Calculated properties

Q: What does r2SCAN give for the strontium gallium aluminum silicide Sr₃GaAlSi₂ [Imm2]?
A: The ε″ (interband, 3 eV) is 13 and the ε″ (interband, 5 eV) is 5.9.

Q: What does r2SCAN give for CaPd5B2 [Immm]?
A: The ε″ (interband, 3 eV) is 11 and the ε″ (interband, 5 eV) is 5.2.

Task: estimate the r2SCAN result for NbWPd₆ intermetallic [Pmm2].
Answer: ε″ (interband, 0.5 eV) 42, ε″ (interband, 0.75 eV) 30, ε″ (interband, 1 eV) 25, ε″ (interband, 1.25 eV) 31, ε″ (interband, 1.5 eV) 38 and ε″ (interband, 2 eV) 31

Task: estimate the r2SCAN result for Sc6CO2N2 [C2/m].
Answer: ε″ (interband, 0.5 eV) 26, ε″ (interband, 0.75 eV) 13, ε″ (interband, 1 eV) 7.8, ε″ (interband, 1.25 eV) 8.7, ε″ (interband, 1.5 eV) 8.5 and ε″ (interband, 2 eV) 6.5

Task: estimate the r2SCAN+rVV10 result for La₄SbAsTe₂ [P2/m].
Answer: ε″ (interband, 0.5 eV) 10, ε″ (interband, 0.75 eV) 4.8, ε″ (interband, 1 eV) 1.9, ε″ (interband, 1.25 eV) 0.98, ε″ (interband, 1.5 eV) 0.92 and ε″ (interband, 2 eV) 3.8

Task: estimate the r2SCAN result for the platinum aluminum silicide PtAlSi [F-43m].
Answer: ε″ (interband, 0.5 eV) 30, ε″ (interband, 0.75 eV) 19, ε″ (interband, 1 eV) 6.5, ε″ (interband, 1.25 eV) 3.5, ε″ (interband, 1.5 eV) 2.3 and ε″ (interband, 2 eV) 1.6

Q: What does r2SCAN give for La₃Mg intermetallic [Pm-3m]?
A: The ε″ (interband, 3 eV) is 7.4 and the ε″ (interband, 5 eV) is 4.7.

Task: estimate the r2SCAN result for the hafnium gallium tin carbide Hf₄GaSnC₂ [P-6m2].
Answer: ε″ (interband, 3 eV) 13 and ε″ (interband, 5 eV) 9.3

Q: What does r2SCAN give for MgIr3 [Cmmm]?
A: The ε″ (interband, 0.5 eV) is 79, the ε″ (interband, 0.75 eV) is 76, the ε″ (interband, 1 eV) is 63, the ε″ (interband, 1.25 eV) is 44, the ε″ (interband, 1.5 eV) is 39 and the ε″ (interband, 2 eV) is 23.

Task: estimate the r2SCAN result for MgRh₅In₄ intermetallic [P4/mmm].
Answer: ε″ (interband, 3 eV) 10 and ε″ (interband, 5 eV) 10

Task: estimate the r2SCAN result for the yttrium ruthenium palladium germanide YRuPdGe₂ [I-4m2].
Answer: ε″ (interband, 0.5 eV) 49, ε″ (interband, 0.75 eV) 29, ε″ (interband, 1 eV) 33, ε″ (interband, 1.25 eV) 25, ε″ (interband, 1.5 eV) 21 and ε″ (interband, 2 eV) 14

Q: What does r2SCAN give for SrAgGa2Si [Imm2]?
A: The ε″ (interband, 3 eV) is 17 and the ε″ (interband, 5 eV) is 5.9.

Task: estimate the r2SCAN+rVV10 result for Ni3GaTe2 [P63/mmc].
Answer: ε″ (interband, 3 eV) 8.2 and ε″ (interband, 5 eV) 7.3

Task: estimate the r2SCAN result for Y₃Au₄ intermetallic [R-3].
Answer: ε″ (interband, 0.5 eV) 128, ε″ (interband, 0.75 eV) 82, ε″ (interband, 1 eV) 44, ε″ (interband, 1.25 eV) 27, ε″ (interband, 1.5 eV) 21 and ε″ (interband, 2 eV) 11

Q: What does r2SCAN give for Li₂PtGa₂ intermetallic [R-3m]?
A: The ε″ (interband, 0.5 eV) is 22, the ε″ (interband, 0.75 eV) is 16, the ε″ (interband, 1 eV) is 11, the ε″ (interband, 1.25 eV) is 17, the ε″ (interband, 1.5 eV) is 15 and the ε″ (interband, 2 eV) is 14.

Q: What does r2SCAN give for CaTaRh intermetallic [P4/nmm]?
A: The ε″ (interband, 3 eV) is 11 and the ε″ (interband, 5 eV) is 8.0.

Task: estimate the r2SCAN result for Ca₂RuGa₃ intermetallic [P6₃/mmc].
Answer: ε″ (interband, 0.5 eV) 68, ε″ (interband, 0.75 eV) 47, ε″ (interband, 1 eV) 21, ε″ (interband, 1.25 eV) 15, ε″ (interband, 1.5 eV) 14 and ε″ (interband, 2 eV) 21

Q: What does r2SCAN give for Ba₆Zn₅In intermetallic [Cmmm]?
A: The ε″ (interband, 0.5 eV) is 51, the ε″ (interband, 0.75 eV) is 34, the ε″ (interband, 1 eV) is 27, the ε″ (interband, 1.25 eV) is 18, the ε″ (interband, 1.5 eV) is 13 and the ε″ (interband, 2 eV) is 14.

Q: What does r2SCAN give for Ba2PtSn3 [Pmm2]?
A: The ε″ (interband, 0.5 eV) is 29, the ε″ (interband, 0.75 eV) is 21, the ε″ (interband, 1 eV) is 19, the ε″ (interband, 1.25 eV) is 19, the ε″ (interband, 1.5 eV) is 21 and the ε″ (interband, 2 eV) is 13.

Q: What does r2SCAN give for the terbium sulfide Tb₅S₇ [C2/m]?
A: The ε″ (interband, 0.5 eV) is 1.4, the ε″ (interband, 0.75 eV) is 3.7, the ε″ (interband, 1 eV) is 4.4, the ε″ (interband, 1.25 eV) is 3.5, the ε″ (interband, 1.5 eV) is 2.6 and the ε″ (interband, 2 eV) is 1.1.

Q: What does r2SCAN give for Pd₈Ga₂Sn intermetallic [C2/m]?
A: The ε″ (interband, 0.5 eV) is 69, the ε″ (interband, 0.75 eV) is 46, the ε″ (interband, 1 eV) is 28, the ε″ (interband, 1.25 eV) is 26, the ε″ (interband, 1.5 eV) is 19 and the ε″ (interband, 2 eV) is 16.

Task: estimate the r2SCAN result for the calcium gold germanide CaAu₃Ge₂ [C2/m].
Answer: ε″ (interband, 3 eV) 11 and ε″ (interband, 5 eV) 6.3

Q: What does r2SCAN give for Sr₂CuZn₂ intermetallic [C2/m]?
A: The ε″ (interband, 0.5 eV) is 114, the ε″ (interband, 0.75 eV) is 56, the ε″ (interband, 1 eV) is 31, the ε″ (interband, 1.25 eV) is 22, the ε″ (interband, 1.5 eV) is 14 and the ε″ (interband, 2 eV) is 9.1.

Q: What does r2SCAN give for ScMg₂Au₄Zn intermetallic [R-3m]?
A: The ε″ (interband, 0.5 eV) is 87, the ε″ (interband, 0.75 eV) is 66, the ε″ (interband, 1 eV) is 49, the ε″ (interband, 1.25 eV) is 32, the ε″ (interband, 1.5 eV) is 21 and the ε″ (interband, 2 eV) is 14.